First-principles data

fergusonite NbLuO4, manganese substituting for lutetium (MnLu), 1/4 substitution | mBEEF (remark: doubtful: it includes the strain energy of another functional's geometry) | substitution energy 6.40 eV